Task: estimate the r2SCAN+rVV10 result for K2Ga4O7 (space group No. 14).
Answer: energy separation to the next conduction band at the CBM 1.33 eV, minimum VB1–VB2 splitting over states near the VBM 0.00 eV, mh* along the lightest direction 5.42 m_e, hole effective mass in the heaviest direction 31.5 m_e, splitting between the spin-up and spin-down valence band maxima 0.00 eV and energy separation between the highest and second-highest valence bands at the VBM k-point 0.00 eV

Task: estimate the r2SCAN+rVV10 result for wolframite-type ScTaO4.
Answer: energy separation to the next conduction band at the CBM 0.02 eV, minimum VB1–VB2 splitting over states near the VBM 0.00 eV, mh* along the lightest direction 2.61 m_e, hole effective mass in the heaviest direction 6.53 m_e, splitting between the spin-up and spin-down valence band maxima 0.00 eV and energy separation between the highest and second-highest valence bands at the VBM k-point 0.24 eV

Q: What does r2SCAN+rVV10 give for BiWSbO6 (space group No. 5)?
A: The energy separation to the next conduction band at the CBM is 1.07 eV, the minimum VB1–VB2 splitting over states near the VBM is 0.24 eV, the mh* along the lightest direction is 1.66 m_e, the hole effective mass in the heaviest direction is 5.80 m_e, the splitting between the spin-up and spin-down valence band maxima is 0.00 eV and the energy separation between the highest and second-highest valence bands at the VBM k-point is 0.64 eV.

Q: What does r2SCAN give for TbCuTe2 (space group No. 156)?
A: The energy separation to the next conduction band at the CBM is 1.91 eV, the minimum VB1–VB2 splitting over states near the VBM is 0.00 eV, the mh* along the lightest direction is 0.30 m_e, the hole effective mass in the heaviest direction is 0.57 m_e, the splitting between the spin-up and spin-down valence band maxima is 0.00 eV and the energy separation between the highest and second-highest valence bands at the VBM k-point is 0.01 eV.

Task: estimate the r2SCAN+rVV10 result for BiScTeO6 (space group No. 163).
Answer: energy separation to the next conduction band at the CBM 1.15 eV, minimum VB1–VB2 splitting over states near the VBM 1.07 eV, mh* along the lightest direction 0.55 m_e, hole effective mass in the heaviest direction 0.73 m_e, splitting between the spin-up and spin-down valence band maxima 0.00 eV and energy separation between the highest and second-highest valence bands at the VBM k-point 1.21 eV

Q: What does r2SCAN+rVV10 give for Ho3CrO6 (space group No. 148)?
A: The energy separation to the next conduction band at the CBM is 0.25 eV, the minimum VB1–VB2 splitting over states near the VBM is 0.00 eV, the mh* along the lightest direction is 6.29 m_e, the hole effective mass in the heaviest direction is 6.70 m_e, the splitting between the spin-up and spin-down valence band maxima is 0.16 eV and the energy separation between the highest and second-highest valence bands at the VBM k-point is 0.23 eV.

Task: estimate the r2SCAN+rVV10 result for Ba2CaTi3O9 (space group No. 123).
Answer: energy separation to the next conduction band at the CBM 0.01 eV, minimum VB1–VB2 splitting over states near the VBM 0.00 eV, mh* along the lightest direction 1.90 m_e, hole effective mass in the heaviest direction 2.26 m_e, splitting between the spin-up and spin-down valence band maxima 0.00 eV and energy separation between the highest and second-highest valence bands at the VBM k-point 0.01 eV

Q: What does r2SCAN+rVV10 give for orthorhombic HoCrO3?
A: The energy separation to the next conduction band at the CBM is 0.03 eV, the minimum VB1–VB2 splitting over states near the VBM is 0.00 eV, the mh* along the lightest direction is 4.19 m_e, the hole effective mass in the heaviest direction is 4.88 m_e, the splitting between the spin-up and spin-down valence band maxima is 0.00 eV and the energy separation between the highest and second-highest valence bands at the VBM k-point is 0.00 eV.

Task: estimate the r2SCAN result for ilmenite-type ZnTiO3.
Answer: energy separation to the next conduction band at the CBM 0.39 eV, minimum VB1–VB2 splitting over states near the VBM 0.00 eV, mh* along the lightest direction 1.70 m_e, hole effective mass in the heaviest direction 1.83 m_e, splitting between the spin-up and spin-down valence band maxima 0.00 eV and energy separation between the highest and second-highest valence bands at the VBM k-point 0.56 eV

Task: estimate the a calculation of effective masses (r2SCAN on HSE06's structure, without spin-orbit coupling) result for α-Na2UO4.
Answer: energy separation to the next conduction band at the CBM 0.00 eV, minimum VB1–VB2 splitting over states near the VBM 0.11 eV, mh* along the lightest direction 2.60 m_e, hole effective mass in the heaviest direction 4.80 m_e, splitting between the spin-up and spin-down valence band maxima 0.00 eV and energy separation between the highest and second-highest valence bands at the VBM k-point 0.31 eV

Q: What does r2SCAN+rVV10 give for Tl2PbBe2F8 (space group No. 166)?
A: The energy separation to the next conduction band at the CBM is 1.06 eV, the minimum VB1–VB2 splitting over states near the VBM is 0.17 eV, the mh* along the lightest direction is 4.12 m_e, the hole effective mass in the heaviest direction is 5.38 m_e, the splitting between the spin-up and spin-down valence band maxima is 0.00 eV and the energy separation between the highest and second-highest valence bands at the VBM k-point is 0.47 eV.

Q: What does r2SCAN give for SrZn4O5 (space group No. 156)?
A: The energy separation to the next conduction band at the CBM is 0.83 eV, the minimum VB1–VB2 splitting over states near the VBM is 0.00 eV, the mh* along the lightest direction is 1.38 m_e, the splitting between the spin-up and spin-down valence band maxima is 0.00 eV and the energy separation between the highest and second-highest valence bands at the VBM k-point is 0.00 eV.